Calculated properties

Crystal  Space group  Functional  Ratio of the second-largest to the largest principal plasma energy  Solar absorptance of a flat surface [%]  T<sub>vis</sub> (daylight, 10 nm thick film) [%]  Localised surface plasmon Q factor (−ε<sub>1</sub>/ε<sub>2</sub>) for 633 nm light  Reflectance at 633 nm [%]  Variation of reflectance R with polarisation at 633 nm [points]
CoPd<sub>2</sub>Th<sub>3</sub>  P2<sub>1</sub>/m, #11  r2SCAN  0.84  37  20  0.21  60  2